## In2Sb2Se3Te3 in P1, S-for-Te substitution (site 3 of 3), substitution level 1/9
r²SCAN+D3(BJ) results
remark: doubtful: the cells may differ in a second way, such as a distortion that only some of them made, so their differences needn't come from the stated change
D(E) averaged from about 0.4 eV below to about 0.4 eV above EF: 0.125 states/eV per atom

## Ga2Al2N3P in R3m, Hg-for-Al substitution (3-fold site), substitution level 1/8
r²SCAN+SOC results
D(E) averaged from about 0.4 eV below to about 0.4 eV above EF: 0.046 states/eV per atom

## TbNiBC in P4/nmm, Fe-for-Ni substitution, substitution level 1/8
PBEsol results
D(E) averaged from about 0.4 eV below to about 0.4 eV above EF: 1.579 states/eV per atom
near-EF spin polarization: -83.89 %
total spin moment ms of the cell: 49.45 μB
max. atomic spin moment ms: 5.997 μB

## La2Ni2GeSi in P4mm, Cu-for-Si substitution, substitution level 1/4
r²SCAN+rVV10 results
D(E) averaged from about 0.4 eV below to about 0.4 eV above EF: 0.715 states/eV per atom

## VBr2I in Cmcm, Cl-for-Br substitution, substitution level 1/16
rVV10 results
D(E) averaged from about 0.4 eV below to about 0.4 eV above EF: 0.613 states/eV per atom
near-EF spin polarization: 92.68 %
total spin moment ms of the cell: 16 μB
max. atomic spin moment ms: 1.898 μB

## CaPd2Au10 in P-1, neutral Au vacancy (10-fold site), calculated in a cell of 26 atoms
PBEsol results
D(E) averaged from about 0.4 eV below to about 0.4 eV above EF: 0.382 states/eV per atom

## Ca4MgIn3 in R-3m, Sn-for-In substitution (14-fold site), substitution level 1/12
r2SCAN results
D(E) averaged from about 0.4 eV below to about 0.4 eV above EF: 0.431 states/eV per atom

## V2CoNiSi2 in P-4m2, neutral Co vacancy, calculated in a cell of 24 atoms
PBEsol results
D(E) averaged from about 0.4 eV below to about 0.4 eV above EF: 0.858 states/eV per atom
max. atomic spin moment ms: 0.000 μB

## Ca2Rh3AlSi4 in P-4m2, neutral native Ca interstitial, calculated in a cell of 30 atoms
LDA results
D(E) averaged from about 0.4 eV below to about 0.4 eV above EF: 0.442 states/eV per atom

## Co11Cu3 in P-6m2, Au substituting for Cu (site 1 of 2), 16.7% Au
PBEsol results
D(E) averaged from about 0.4 eV below to about 0.4 eV above EF: 0.969 states/eV per atom
near-EF spin polarization: -49.62 %
total spin moment ms of the cell: 34.28 μB
max. atomic spin moment ms: 1.685 μB

## TaSe2 in P-6m2, Nb substituting for Ta (site 1 of 3), 1 in 12
PBEsol results
D(E) averaged from about 0.4 eV below to about 0.4 eV above EF: 0.675 states/eV per atom

## Au5Ag6Ga in C2/m, neutral Au vacancy (next to 6 Ag and 6 Au), 36-atom cell
PBEsol results
D(E) averaged from about 0.4 eV below to about 0.4 eV above EF: 0.297 states/eV per atom

## Ti3GaCN in P-3m1
PBEsol results
D(E) averaged from about 0.4 eV below to about 0.4 eV above EF: 0.397 states/eV per atom

## ScHf2B6 in P-31m
PBEsol results
D(E) averaged from about 0.4 eV below to about 0.4 eV above EF: 0.173 states/eV per atom

## Nb6Al7 in R-3m
r²SCAN+rVV10 results
D(E) averaged from about 0.4 eV below to about 0.4 eV above EF: 0.565 states/eV per atom

## La8As5P in I-4
r2SCAN results
D(E) averaged from about 0.4 eV below to about 0.4 eV above EF: 0.843 states/eV per atom

## Ti3FeAl3Si2 in P31m, Ga-for-Si substitution, substitution level 1/6
rMS-RPBEl results
D(E) averaged from about 0.4 eV below to about 0.4 eV above EF: 0.660 states/eV per atom

## Mg5AgZn2 in Fmmm, Al-for-Zn substitution, substitution level 1/8
HSEsol results
D(E) averaged from about 0.4 eV below to about 0.4 eV above EF: 0.290 states/eV per atom

## WMo2Ge3Si3 in Cm, Nb substituting for Mo (next to 6 Ge and 4 Si), 1 in 6
HSE12s results
D(E) averaged from about 0.4 eV below to about 0.4 eV above EF: 0.162 states/eV per atom

## MoN in P31c
r²SCAN+SOC results
D(E) averaged from about 0.4 eV below to about 0.4 eV above EF: 0.363 states/eV per atom

## Pd5GaP in P4/mmm, Al substituting for Ga, 1 in 4
PBEsol results
D(E) averaged from about 0.4 eV below to about 0.4 eV above EF: 0.178 states/eV per atom

## Au4In5Sn3 in Cm
PBEsol results
D(E) averaged from about 0.4 eV below to about 0.4 eV above EF: 0.347 states/eV per atom

## FeIr2Ga4 in C2/m
PBEsol results
D(E) averaged from about 0.4 eV below to about 0.4 eV above EF: 0.622 states/eV per atom
near-EF spin polarization: -51.90 %
max. atomic spin moment ms: 2.055 μB

## La3ScO in R-3m
LDA results
D(E) averaged from about 0.4 eV below to about 0.4 eV above EF: 0.971 states/eV per atom

## lacunar spinel V4AlS8 in F-43m
BLYP results
D(E) averaged from about 0.4 eV below to about 0.4 eV above EF: 0.683 states/eV per atom

## Fe2Ir9Ni in P4/mmm, neutral Ni on the Fe site, calculated in a cell of 48 atoms
r2SCAN results
D(E) averaged from about 0.4 eV below to about 0.4 eV above EF: 1.026 states/eV per atom
near-EF spin polarization: 7.15 %
total spin moment ms of the cell: 34.71 μB
max. atomic spin moment ms: 3.202 μB

## YHg3 in P6_3/mmc, Au-for-Hg substitution, substitution level 1/18
TM results
D(E) averaged from about 0.4 eV below to about 0.4 eV above EF: 0.519 states/eV per atom

## Ca6Pt5Au in Immm
PBEsol results
D(E) averaged from about 0.4 eV below to about 0.4 eV above EF: 0.246 states/eV per atom
shear modulus (VRH average): 31.96 GPa
VRH-averaged elastic modulus E: 84.27 GPa
Poisson's ratio (Voigt–Reuss–Hill average): 0.319
longitudinal wave speed cL in a polycrystal: 3.557 km s⁻¹
speed of sound (shear waves, polycrystal): 1.836 km s⁻¹

## VFe8Pd3 in Pmmm
PBEsol results
remark: doubtful
D(E) averaged from about 0.4 eV below to about 0.4 eV above EF: 1.121 states/eV per atom
near-EF spin polarization: -38.09 %
max. atomic spin moment ms: 2.683 μB

## Cu3Nb2O8 in P-1, Ru-for-Cu substitution (site 1 of 2), substitution level 1/6
PBEsol results
remark: not the ground state; doubtful: the moment doesn't fit the electron count, so bands are partly filled on this k-mesh
D(E) averaged from about 0.4 eV below to about 0.4 eV above EF: 0.439 states/eV per atom
near-EF spin polarization: -25.75 %
total spin moment ms of the cell: 4.221 μB
max. atomic spin moment ms: 0.976 μB

## Pd20Te7 in R-3, Pt-for-Pd substitution (site 3 of 4), substitution level 1/20
HSE06 results
D(E) averaged from about 0.4 eV below to about 0.4 eV above EF: 0.328 states/eV per atom

## Pd8AuSn2 in P-1
HSE06 results
D(E) averaged from about 0.4 eV below to about 0.4 eV above EF: 0.312 states/eV per atom